First-principles data

r2SCAN+rVV10 gives Ba2AgGaS4 (P21/c) an average volume per atom of 25.5 Å³ per atom.